Simulation summary

normal Al-O bond in the near-interface region of Al2SiO5 on GaN(0001), 1.4 Å into the amorphous Al2SiO5 from interface 1, the Ga face, (0001), of GaN against Al2SiO5, total charge 0, reaction: among the atoms of Al-O + HF, a step that breaks O-H, O-Al, O-Al, Al-F, Al-O and Al-F and forms O-H, Al-O, Al-F and Al-O by r²SCAN+rVV10 (remark: one path at one site in one model; an end point may not be fully relaxed; the path dips below its end; not checked against measurements) => ΔE = E_final − E_initial 0.34 eV
near-interface O vacancy in interface model 3 of SiO2 on Si(001), 5.7 Å into the amorphous SiO2 from interface 1, total charge 0, reaction: Si-Si + NH3 → Si-NH2 + H-Si by r²SCAN+rVV10 (remark: one path at one site in one model; an end point may not be fully relaxed; may include a change elsewhere in the stack; the path dips below its start; not checked against measurements) => ΔE = E_final − E_initial -1.07 eV
a Si dangling bond (backed by three C) near the interface of SiO2 on the polar faces of 4H-SiC, 0.8 Å into the 4H-SiC from interface 1, the Si face, (0001), of 4H-SiC against SiO2, total charge 0, reaction: Si• + H2S → Si-SH + H by DFT-HSE06 (remark: one path at one site in one model; not checked against measurements) => ΔE = E_final − E_initial 1.59 eV
an O vacancy near the interface of amorphous HfO2 on amorphous Al2O3, 0.9 Å into the amorphous Al2O3 from interface 1, total charge +2, reaction: H in the O vacancy + H on a nearby anion → the vacancy + H2 by DFT-HSE06 (remark: one path at one site in one model; the vacancy has moved by the end; the reactants have a lower arrangement; not checked against measurements) => ΔE = E_final − E_initial -1.97 eV
near-interface Ge dangling bond with two Si and one Ge back-bonds at SiO2 on strain-relaxed Si0.25Ge0.75(001), 1.4 Å into the Si0.25Ge0.75 from interface 1, total charge 0, reaction: Ge• + NH3 → Ge-NH2 + H by DFT-HSE06 (remark: one path at one site in one model; the bonds that change differ from those named; the released atom ends up bonded, not free; an end point may not be fully relaxed; the path dips below its start; the products have a lower arrangement; not checked against measurements) => ΔE = E_final − E_initial 0.63 eV
an O vacancy near the interface of amorphous Al2O3 on amorphous SiO2, 6.1 Å into the amorphous SiO2 from interface 1, total charge 0, reaction: among the atoms of Si-Si + H2O, a step that breaks O-H and forms Si-H by RPBE (remark: one path at one site in one model; may include a change elsewhere in the stack; the start is hardly a minimum; not checked against measurements) => ΔE = E_final − E_initial -2.94 eV
In dangling bond (back-bonded to two As and one O) near the HfO2/In-terminated InAs(001) interface, 0.3 Å into the InAs from interface 1, the upper cation-terminated (001) face of InAs against HfO2, total charge 0, reaction: among the atoms of In• + HF, a step that breaks As-In and F-H and forms As-H by HISS (remark: one path at one site in one model; the start was held apart, and is no minimum; the path dips below its start; not checked against measurements) => ΔE = E_final − E_initial -0.49 eV
Si dangling bond (Ge, O, Si back bonds) near the interface in HfO2/SiO2/Si0.75Ge0.25(001) strained to match Si, 0.6 Å into the Si0.75Ge0.25 from interface 1, the upper (001) face of Si0.75Ge0.25 against SiO2, total charge 0, reaction: Si• + H2O → Si-OH + H by HISS (remark: one path at one site in one model; the released atom ends up bonded, not free; an end point may not be fully relaxed; the path dips below its start; the path dips below its end; the products have a lower arrangement; not checked against measurements) => ΔE = E_final − E_initial -0.13 eV